| formula | symmetry | case | functional | remark | result | lab value |
|---|---|---|---|---|---|---|
| Ti2NbN3 | P-3m1 | - | LDA | - | N(E) within ~0.2 eV of E$_{F}$ 0.428 states/eV per atom | - |
| AuCu2Al | Pmmm | - | revPBE | - | N(E) within ~0.2 eV of E$_{F}$ 0.308 states/eV per atom; average Fermi velocity 9.494 10⁵ m/s | - |
| vanadium aluminum carbide MAX phase | - | (10$\bar{1}$0) facet, 12.6 Å slab | PBE | - | N(E) within ~0.2 eV of E$_{F}$ 0.762 states/eV per atom | - |
| CoTi | - | (110) film, about 8 Å thick, with Mn for the outermost Ti | PW91 | - | N(E) within ~0.2 eV of E$_{F}$ 0.780 states/eV per atom; spin polarization around the Fermi energy -7.83 %; highest spin magnetic moment among all atomic sites 3.576 μB | - |
| orthorhombic NiCuZn$_{2}$ | Pmmm | - | LDA (VWN) | - | N(E) within ~0.2 eV of E$_{F}$ 0.395 states/eV per atom; average Fermi velocity 6.761 10⁵ m/s | - |
| NiZn | - | (110)-oriented film, ca. 8 Å thick | BLYP | - | N(E) within ~0.2 eV of E$_{F}$ 0.497 states/eV per atom | - |
| orthorhombic TaNbN$_{2}$ | Imm2 | - | rev-vdW-DF2 | - | N(E) within ~0.2 eV of E$_{F}$ 0.071 states/eV per atom | - |
| NiAs-type chromium monotelluride | - | (10$\bar{1}$0) facet, 14.3 Å slab | PBE | - | N(E) within ~0.2 eV of E$_{F}$ 0.478 states/eV per atom; spin polarization around the Fermi energy 55.36 %; highest spin magnetic moment among all atomic sites 3.725 μB | - |
| rhombohedral HfZrC$_{2}$ | R$\bar{3}$m | (10$\bar{1}$0) facet, 5.7 Å slab | PBEsol | - | N(E) within ~0.2 eV of E$_{F}$ 0.609 states/eV per atom | - |
| bcc iron | Im$\bar{3}$m | - | PBEsol | - | N(E) within ~0.2 eV of E$_{F}$ 0.940 states/eV per atom; average Fermi velocity 4.111 10⁵ m/s; spin polarization around the Fermi energy 46.71 %; highest spin magnetic moment among all atomic sites 2.158 μB | ordered moment 2.2 μB (bcc, for Fe, 0 K, neutron diffraction) |
| orthorhombic Ta$_{2}$CrSi$_{6}$ | C222 | - | r2SCAN+rVV10 | - | N(E) within ~0.2 eV of E$_{F}$ 0.368 states/eV per atom | - |
| hexagonal Ir$_{3}$Pt | P6$_{3}$/mmc | (0001) facet, 6.7 Å slab | PBEsol | - | N(E) within ~0.2 eV of E$_{F}$ 1.594 states/eV per atom | - |
| titanium nitride | - | (001) facet, 6.3 Å slab | PBE | - | N(E) within ~0.2 eV of E$_{F}$ 0.391 states/eV per atom | - |
| Pt$_{2}$GeSi | - | (010)-oriented film, ~12 Å thick, indexed on the ordered crystal's axes, outermost Ge replaced by Sn | PBEsol | - | N(E) within ~0.2 eV of E$_{F}$ 0.414 states/eV per atom | - |
| rhombohedral MnFe$_{3}$ | R$\bar{3}$m | (11$\bar{2}$0) facet, 4.8 Å slab | PBEsol | doubtful | N(E) within ~0.2 eV of E$_{F}$ 1.788 states/eV per atom | - |
| trigonal HfMoCN | P3m1 | (11$\bar{2}$0) facet, 5.9 Å slab | PBEsol | - | N(E) within ~0.2 eV of E$_{F}$ 0.603 states/eV per atom | - |
| monoclinic Ti$_{2}$GeSi$_{3}$ | P2/c | (010) facet, 8.3 Å slab | r2SCAN | - | N(E) within ~0.2 eV of E$_{F}$ 0.517 states/eV per atom | - |
| orthorhombic Co$_{2}$CSe | Pmn2$_{1}$ | (100) facet, 8.3 Å slab | SCAN | - | N(E) within ~0.2 eV of E$_{F}$ 0.438 states/eV per atom | - |
| orthorhombic TiVSi$_{4}$ | F222 | (110) facet, 4.1 Å slab | PBE | - | N(E) within ~0.2 eV of E$_{F}$ 0.695 states/eV per atom | - |
| monoclinic Ti$_{2}$SiGe | C2/m | (100) facet, 8.7 Å slab | SCAN | - | N(E) within ~0.2 eV of E$_{F}$ 0.649 states/eV per atom | - |
| white tin (tin) | - | - | r2SCAN | - | N(E) within ~0.2 eV of E$_{F}$ 0.439 states/eV per atom; average Fermi velocity 13.29 10⁵ m/s | - |
| cubic Sc$_{2}$ZnAl | Fm$\bar{3}$m | (110) facet, 7.1 Å slab | PBEsol | - | N(E) within ~0.2 eV of E$_{F}$ 0.897 states/eV per atom | - |
| cubic CaLaCd$_{2}$ | Fm$\bar{3}$m | (110) facet, 5.4 Å slab | r2SCAN | - | N(E) within ~0.2 eV of E$_{F}$ 0.679 states/eV per atom | - |
| InGaBi2 | P-4m2 | - | PBEsol | doubtful | N(E) within ~0.2 eV of E$_{F}$ 0.251 states/eV per atom | - |